Calculated properties

monoclinic TaPbRbS4 in P2_1/m | r2SCAN+rVV10 shifted to the HSE06 gap | direct absorption onset at α = 1 μm⁻¹: 3.44 eV | theoretical onset energy in excess of the band gap E_g: 0.14 eV | direct absorption onset at α = 10 μm⁻¹: 3.60 eV | direct contribution to the absorption coefficient at 589 nm: 0.00 per μm | limiting efficiency of a 0.5-micrometre-thick solar cell based on the direct absorption spectrum: 1.4 %
orthorhombic NaV3P3O12 in Ima2 | r2SCAN+U | closest P–O contact distance: 1.51 Å | closest V–O contact distance: 2.00 Å | closest Na–O contact distance: 2.56 Å
tetragonal RuRh3Sr8O16 in I-4 | r2SCAN | bulk elastic modulus: 137 GPa
Ba2SrTcO6 in P21/c | HSE06 | theoretical band gap E_g: 1.23 eV
orthorhombic GaHf in Cmcm | r2SCAN | volume-specific absorption cross-section σ_abs/V of a small sphere in H₂O (400–700 nm): 16 μm²/μm³ | volume-specific absorption cross-section σ_abs/V of a small sphere in H₂O (700–1350 nm): 6.9 μm²/μm³
tetragonal Ga3Au4Ca2Ge in P-4m2 | r2SCAN | number of electrons in occupied 4s states per Ge atom: 1.6 | occupied Ge 4s band centre relative to E_F: -8.59 eV | number of electrons in occupied 4p states per Ge atom: 3.1 | occupied Ge 4p band centre relative to E_F: -3.49 eV
hexagonal SnNb4C2As in P-6m2 | r2SCAN | formation energy from the elements: -0.62 eV per atom
rhombohedral PbRb6F12 in R-3 | r2SCAN | μ_0M: 0.055 T | DOS spin polarization at E_F: -100 %
Cs2Ni2Mo3O12 in P213 | HSE06 | theoretical minimum direct band gap: 5.11 eV
orthorhombic Nb5Ti5P6 in Amm2 | r2SCAN | resistivity–mean free path product along the worst axis: 31.4 ×10⁻¹⁶ Ω m²
cubic Cr2NiS4 in Fd-3m | r2SCAN | ε_2^inter(3 eV): 7.6 | ε_2^inter(5 eV): 5.8
Cs3Tb2DyTe6 in C2/m | r2SCAN+rVV10 | b-axis hole effective mass: 0.37 mₑ | a-axis hole effective mass: 0.37 mₑ | effective hole mass along the ab-plane normal: 2.7 mₑ
tetragonal Ga2MnV in P4/mmm | r2SCAN | unscreened Drude plasma energy: 4.36 eV | energy of the lowest plasmon mode: 16.17 eV | total solar absorptance of an opaque surface: 46 % | T_lum (film thickness 10 nm): 28 % | hyperbolic spectral bandwidth Δ(ħω): 0.00 eV | mean interband ε″ (800–2500 nm): 34
orthorhombic Sn3CuNb12 in Pmmm | r2SCAN | Nb 4d projected DOS at the Fermi level (states/eV per Nb atom): 1.38 | Cu 3d projected DOS at the Fermi level (states/eV per Cu atom): 0.34 | Sn 5s projected DOS at the Fermi level (states/eV per Sn atom): 0.026 | Sn 5p projected DOS at the Fermi level (states/eV per Sn atom): 0.31
tetragonal Au3K7O2 in I4/mmm | r2SCAN | E_hull: 20 meV per atom | atomisation energy per atom: 2.56 eV per atom | D_calc: 4.08 g/cm^3 | spin-orbit-corrected formation energy per atom: -0.698 eV per atom
rhombohedral Zn15Mg2Ba2 in R-3m | r2SCAN | cell volume per atom: 18.1 Å³/atom
Ti4Pd2Zn5 in P2/m | r2SCAN | elastic modulus c11: 235 GPa | elastic modulus c12: 56.3 GPa | elastic modulus c13: 93.6 GPa | elastic modulus c22: 197 GPa | elastic modulus c23: 65.1 GPa | elastic modulus c33: 227 GPa
monoclinic Sc5CaS6 in C2/m | r2SCAN | elastic modulus c46: 27.6 GPa
hexagonal Ta3AsTe3 in P6_3/m | r2SCAN | Ta 5d projected DOS at the Fermi level (states/eV per Ta atom): 0.43 | As 4s projected DOS at the Fermi level (states/eV per As atom): 0.003 | As 4p projected DOS at the Fermi level (states/eV per As atom): 0.093 | Te 5s projected DOS at the Fermi level (states/eV per Te atom): 0.003 | Te 5p projected DOS at the Fermi level (states/eV per Te atom): 0.072
cubic ZrInBa2O6 in Fm-3m | r2SCAN | shear modulus: 68.0 GPa | Young modulus: 174 GPa | Poisson's ratio: 0.28 | D_calc: 6.35 g/cm^3 | bulk modulus: 130 GPa | A_U: 0.13
tetragonal RuCaPF in P4/nmm | r2SCAN | ε_2^inter(0.5 eV): 0.04 | ε_2^inter(0.75 eV): 1.8 | ε_2^inter(1 eV): 3.5 | ε_2^inter(1.25 eV): 3.8 | ε_2^inter(1.5 eV): 4.5 | ε_2^inter(2 eV): 12
monoclinic Cr2Y2C3 in C2/m | r2SCAN | theoretical band gap E_g: 0.00 eV
Rb2PdP2 in Cmcm | r2SCAN+rVV10 | E_hull: 0.0 meV per atom | atomisation energy per atom: 3.26 eV per atom | D_calc: 4.01 g/cm^3
Cs2PdI2Br4 in I4/mmm | r2SCAN+rVV10 shifted to the HSE06 gap | long-wavelength index of refraction: 2.81 | optical permittivity ε_opt: 7.92 | long-wavelength birefringence: 1.469 | birefringence Δn at 589 nm: 0.616 | direct absorption onset at α = 1 μm⁻¹: 1.59 eV | theoretical onset energy in excess of the band gap E_g: 0.39 eV
α-Sb2Te3 | r2SCAN+rVV10 | normalized first moment of the occupied Te 5p projected density of states about the VBM: -2.92 eV
orthorhombic K3NaO5N2 in Immm | HSE06 | theoretical minimum direct band gap: 1.99 eV | theoretical band gap with SOC: 1.99 eV
monoclinic Pd5Sb in C2/m | r2SCAN | antimony electric field gradient (V_zz): 5.36 ×10²¹ V/m² | EFG asymmetry (Sb): 0.51 | abs(C_Q) for Sb: 70.4 MHz | highest Sb NQR frequency: 20.2 MHz
orthorhombic ordered K1.5Na0.5S in Ibam | HSE06 | theoretical band gap E_g: 3.37 eV
hexagonal Ti2Si in P6_3/mmc | r2SCAN | d ln M/d ln V: 7.26 | bulk modulus: 147 GPa
tetragonal V2ThCdO8 in I-4m2 | r2SCAN | closest V–O contact distance: 1.70 Å | closest Th–O contact distance: 2.33 Å | closest Cd–O contact distance: 2.35 Å
Pd2Pt5Sn in Pbam | r2SCAN | palladium electric field gradient (V_zz): -3.18 ×10²¹ V/m² | EFG asymmetry (Pd): 0.55 | abs(C_Q) for Pd: 50.8 MHz | highest Pd NQR frequency: 14.5 MHz | tin electric field gradient (V_zz): -4.14 ×10²¹ V/m² | EFG asymmetry (Sn): 0.23
cubic VNa8P4 in Fd-3m | r2SCAN | vanadium electric field gradient (V_zz): 0.00 ×10²¹ V/m² | phosphorus electric field gradient (V_zz): -0.93 ×10²¹ V/m² | EFG asymmetry (P): 0.00